hydroxylated (101) surface of α-cristobalite SiO2, 4.9 OH nm⁻², all single silanols, reaction O-Hf(OMe)3* + H2O + H2O → O-Hf(OH)(OMe)2* + MeOH + H2O (co-reactant's ligand exchange; following O-H* + Hf(OMe)4 → O-Hf(OMe)3* + MeOH; the grafted Hf is bonded to one O and one OH of the surface), in-plane supercell area 1.63 nm² | r²SCAN+rVV10 | lower bound on the TS imaginary frequency: 714 cm⁻¹
Si(111) surface with each topmost Si atom capped by a single OH, etch step (*Si)3Si(OH) + HCl(g) → (*Si)3SiCl + H2O(g) (HCl replacing OH), A_cell = 1.15 nm² | r²SCAN+rVV10 (remark: the saddle covers only a later part of the step; so low a frequency is only rough) | TS imaginary frequency (lower bound): 113 cm⁻¹